DFT results

compound & case & theory & result \\
\hline
an isolated pair of neutral V and Te atoms & lowest electronic state found & scalar-relativistic r2SCAN & highest occupied orbital energy (2.2 Å apart) -4.39 eV \\
isolated neutral Zn–Kr diatomic system & lowest electronic state identified & scalar-relativistic r2SCAN & highest occupied orbital energy (3.25 Å apart) -5.98 eV; highest occupied orbital energy (3.5 Å apart) -6.09 eV \\
an isolated pair of neutral Y and Cs atoms & lowest electronic state found & scalar-relativistic r2SCAN & highest occupied orbital energy (0.8 Å apart) -3.28 eV; highest occupied orbital energy (0.9 Å apart) -3.27 eV; highest occupied orbital energy (1 Å apart) -3.15 eV; highest occupied orbital energy (1.1 Å apart) -3.23 eV; highest occupied orbital energy (1.2 Å apart) -3.55 eV; highest occupied orbital energy (1.3 Å apart) -3.37 eV \\
isolated neutral H–Re diatomic system & lowest electronic state identified & scalar-relativistic r2SCAN & highest occupied orbital energy (0.07 Å apart) -5.08 eV; highest occupied orbital energy (0.1 Å apart) -5.12 eV; highest occupied orbital energy (0.125 Å apart) -5.16 eV; highest occupied orbital energy (0.15 Å apart) -5.25 eV; highest occupied orbital energy (0.2 Å apart) -5.25 eV; highest occupied orbital energy (0.25 Å apart) -5.27 eV \\